DFT results

DD-PBE0 on HSE06 geometries gives the vacancy-P pair (V_Si–P_Ge) in zincblende Si₀.₅Ge₀.₅ (ordered alloy, charge state 0, S = 1/2, approximately Cs symmetry) a net spin on all the Ge atoms of 0.66 electrons, a net spin on all the P atoms of 0.01 electrons and a net spin on all the Si atoms of 0.33 electrons.

HSE gives substitutional Ge on the Hf site in hafnon (hafnium silicate) (net charge -1, spin state S = 1/2, defect symmetry ~C2v) (remark: this charge is never the stable one) a net spin on all the Ge atoms of 0.46 electrons, a net spin on all the Hf atoms of 0.00 electrons, a net spin on all the O atoms of 0.51 electrons and a net spin on all the Si atoms of 0.03 electrons.